Computed values

LiCa2Ni3H9 (space group P-3m1) by GGA-PBEsol => line resistivity at 8 nm linewidth and 300 K (square cross-section) 22.4 micro-ohm cm
CdKP₃ (space group P2₁2₁2₁, orthorhombic) by r²SCAN => density 3.38 g/cc, energy relative to competing phases 102 meV atom⁻¹, cohesion energy 2.71 eV per atom
Ge₂MoNb₂ (space group P4/mbm, tetragonal) by GGA-PBEsol => ω_ln 15.5 meV, defect-free London length λ_L 63 nm, clean-limit coherence length 84 nm, relative width of the superconducting gap distribution on the Fermi surface 28 %, λ × mean-squared phonon energy 229 meV²
AlInO₃ (space group Pna2₁, orthorhombic) by HSE => calculated band gap 4.00 eV